Crystal; System; Functional; Remark; Result
Pt_3 on TiN(111):O, with O in all sites of the next N layer; best structure from the search, no reaction with the substrate; r2SCAN+rVV10; "this method missed its lab check; a much lower form may have been missed; rests on an intact structure that is metastable against reacting with the surface; an idealized termination"; "−E_form per atom of the adsorbed cluster, relative to isolated adatoms (positive = stable) 1.59 eV; energy required to detach a single atom from the cluster onto the bare surface as an isolated adatom 3.14 eV; per-atom energy with the bulk metal as zero 2.73 eV; E_bind per atom, free-atom reference (positive = stable) 3.38 eV"
a 6-atom Ti cluster on α-cristobalite SiO2(101) with 4.9 F per nm²; lowest form found, unreacted with the surface; HSE06+D3(BJ)//r2SCAN+rVV10; "the same calculation in r2SCAN+rVV10 missed its lab check; an atom lies within the surface; rests on an intact structure that is metastable against reacting with the surface; the program warned about an electronic state"; "−E_form per atom of the adsorbed cluster, relative to isolated adatoms (positive = stable) 2.22 eV; E_bind per atom, free-atom reference (positive = stable) 2.59 eV; E_4 + E_2 − EN (adsorbed clusters, N the total number of atoms) 3.37 eV"
Al_2 cluster adsorbed on Ru(0001); best structure from the search, no reaction with the substrate; r2SCAN+rVV10; "this method missed its lab check; the program warned about an electronic state"; "−E_form per atom of the adsorbed cluster, relative to isolated adatoms (positive = stable) -0.01 eV; energy required to detach a single atom from the cluster onto the bare surface as an isolated adatom -0.03 eV; per-atom energy with the bulk metal as zero -0.75 eV; E_bind per atom, free-atom reference (positive = stable) 4.49 eV"
Mo_3 cluster on monolayer MoS2; best structure from the search, no reaction with the substrate; r2SCAN+rVV10; "this method missed its lab check; the flat form isn't level"; "−E_form per atom of the adsorbed cluster, relative to isolated adatoms (positive = stable) 1.41 eV; per-atom energy with the bulk metal as zero 3.42 eV; E_bind per atom, free-atom reference (positive = stable) 2.56 eV"
Mg_4 cluster on monolayer WSe2; best structure from the search, no reaction with the substrate; HSE06+D3(BJ)//r2SCAN+rVV10; "the same calculation in r2SCAN+rVV10 missed its lab check; the program warned about an electronic state"; −E_form per atom of the adsorbed cluster, relative to isolated adatoms (positive = stable) 0.35 eV
Zn_3 cluster adsorbed on W(110); best structure from the search, no reaction with the substrate; RPBE; the same calculation in r2SCAN+rVV10 missed its lab check; "−E_form per atom of the adsorbed cluster, relative to isolated adatoms (positive = stable) 0.08 eV; energy required to detach a single atom from the cluster onto the bare surface as an isolated adatom 0.16 eV; per-atom energy with the bulk metal as zero -0.47 eV; E_bind per atom, free-atom reference (positive = stable) 1.21 eV"
a 2-atom Rh cluster on Pt(111); lowest form found, unreacted with the surface; PBEsol; the same calculation in r2SCAN+rVV10 missed its lab check; "−E_form per atom of the adsorbed cluster, relative to isolated adatoms (positive = stable) 0.36 eV; energy required to detach a single atom from the cluster onto the bare surface as an isolated adatom 0.72 eV; per-atom energy with the bulk metal as zero 1.51 eV; E_bind per atom, free-atom reference (positive = stable) 5.16 eV"
a 2-atom Cu cluster on Si(111), with one CH3 on each top Si atom; lowest form found, unreacted with the surface; PBEsol; "the same calculation in r2SCAN+rVV10 missed its lab check; an atom lies within the surface; may include a change of the surface itself; includes the cost of raising sunken adatoms to the surface"; "−E_form per atom of the adsorbed cluster, relative to isolated adatoms (positive = stable) -1.05 eV; energy required to detach a single atom from the cluster onto the bare surface as an isolated adatom -2.09 eV"